According to r²SCAN+D3(BJ), Hf5Se9Te (#156) (biaxially strained by +2% in the (0001) plane) has a strain along the (0001) plane normal of -0.944 %. At the r²SCAN level, Al4NiRh2 (#166) (biaxially strained by -1.5% in the (0001) plane) shows a strain along the (0001) plane normal of 1.311 %. At the HSE06 level, rocksaline WMgN2 (biaxially strained by -1% in the (0001) plane) shows a strain along the (0001) plane normal of 0.340 %. At the r²SCAN level, NiRh2Ru7 (#156) (biaxially strained by -4.5% in the (0001) plane) shows a strain along the (0001) plane normal of 2.866 %. According to r²SCAN, Ir2CoPdSi2 (P3m1) (-2% biaxial strain in the (0001) plane) has a strain along the (0001) plane normal of 3.007 %. At the r²SCAN level, Ti3Sr2BaO9 (#164) (biaxially strained by +1.6% in the (0001) plane) shows a strain along the (0001) plane normal of -0.887 %. At the HSE06+D3 level, dibismuth tritelluride (#164) (biaxially strained by +1% in the (0001) plane) shows a strain along the (0001) plane normal of -0.906 %. According to HSE06, Cd5Mg2Te7 (#160) (biaxially strained by +1.5% in the (0001) plane) has a strain along the (0001) plane normal of -1.147 %. At the r²SCAN level, Ni6Pt2LaCaB2 (#191) (biaxially strained by +1% in the (0001) plane) shows a strain along the (0001) plane normal of -0.648 %. According to r²SCAN, Pd3Si4 (#166) (biaxially strained by -2.4% in the (0001) plane) has a strain along the (0001) plane normal of 2.770 %. At the r²SCAN level, Ta4V6GeSi (P-3m1) (-1% biaxial strain in the (0001) plane) shows a strain along the (0001) plane normal of 0.789 %. At the HSE06 level, LaBaNaBr6 (#143) (biaxially strained by -1% in the (0001) plane) shows a strain along the (0001) plane normal of 1.100 %. According to r²SCAN, SrCu (R-3m) (+0.75% biaxial strain in the (0001) plane) has a strain along the (0001) plane normal of -0.457 %. According to HSE06, Ni2AgIO6 (#146) (biaxially strained by +2% in the (0001) plane) (remark: not the ground state) has a strain along the (0001) plane normal of -1.618 %. At the HSE06 level, MgCaPH (#166) (biaxially strained by +2% in the (0001) plane) shows a strain along the (0001) plane normal of -1.267 %. According to HSE06, NaBrF2 (R-3m) (-2.4% biaxial strain in the (0001) plane) has a strain along the (0001) plane normal of 1.313 %. At the r²SCAN level, Pb4STe3 (#166) (biaxially strained by -1.5% in the (0001) plane) shows a strain along the (0001) plane normal of 1.597 %. According to GGA-PBEsol, CuNiLa2Ge2 (#187) (biaxially strained by -1% in the (0001) plane) has a strain along the (0001) plane normal of 0.931 %. At the r²SCAN level, Zn5Hg3S5Se3 (#156) (biaxially strained by +1% in the (0001) plane) shows a strain along the (0001) plane normal of -0.697 %. At the r²SCAN+rVV10 level, Sn2As2Te5 (#164) (biaxially strained by -1.5% in the (0001) plane) shows a strain along the (0001) plane normal of 1.845 %. According to r²SCAN, WMoSi3C5 (R3m) (-1.5% biaxial strain in the (0001) plane) has a strain along the (0001) plane normal of 0.693 %. At the r²SCAN level, ZrLaN2 (#166) (biaxially strained by +2.25% in the (0001) plane) shows a strain along the (0001) plane normal of -1.595 %. At the r²SCAN level, TaNiGa (P-62m) (+1% biaxial strain in the (0001) plane) shows a strain along the (0001) plane normal of -1.223 %. At the r²SCAN level, Al2NbZr3C2 (#156) (biaxially strained by +1% in the (0001) plane) shows a strain along the (0001) plane normal of -0.710 %.